Simulation summary

Q: What does r2SCAN+U, harmonic give for beta-Li2TiO3?
A: The lowest optical phonon frequency at Γ from r2SCAN+U (negative if imaginary) is 91 cm⁻¹, the max. phonon frequency at q = 0 (r2SCAN+U, without NAC) is 737 cm⁻¹, the min ωph(q) over cell-doubling q (r2SCAN+U, < 0 if imaginary) is 64 cm⁻¹, the largest imaginary phonon frequency (r2SCAN+U, reported as negative, 0 if none) is 0 cm⁻¹, the maximum phonon frequency (r2SCAN+U) is 775 cm⁻¹ and the mean phonon wavenumber at the r²SCAN+U level is 387 cm⁻¹.

Task: estimate the r2SCAN+U, harmonic result for UWO6 in R-3.
Answer: lowest optical phonon frequency at Γ from r2SCAN+U (negative if imaginary) 97 cm⁻¹, max. phonon frequency at q = 0 (r2SCAN+U, without NAC) 956 cm⁻¹, min ωph(q) over cell-doubling q (r2SCAN+U, < 0 if imaginary) -237 cm⁻¹, largest imaginary phonon frequency (r2SCAN+U, reported as negative, 0 if none) -237 cm⁻¹ and maximum phonon frequency (r2SCAN+U) 956 cm⁻¹

Q: What does harmonic phonons (r2SCAN+U, with PBEsol+U's Born charges) give for Th2S3-type Ti2O3?
A: The lowest optical phonon frequency at Γ from r2SCAN+U (negative if imaginary) is 169 cm⁻¹, the max. phonon frequency at q = 0 (r2SCAN+U, without NAC) is 687 cm⁻¹, the min ωph(q) over cell-doubling q (r2SCAN+U, < 0 if imaginary) is 100 cm⁻¹, the largest imaginary phonon frequency (r2SCAN+U, reported as negative, 0 if none) is 0 cm⁻¹, the maximum phonon frequency (r2SCAN+U) is 694 cm⁻¹ and the mean phonon wavenumber at the r²SCAN+U level is 396 cm⁻¹.
Measurements on Ti2O3 (R-3c) find a highest zone-centre phonon of 567 cm⁻¹ (298 K, Eg mode, Raman).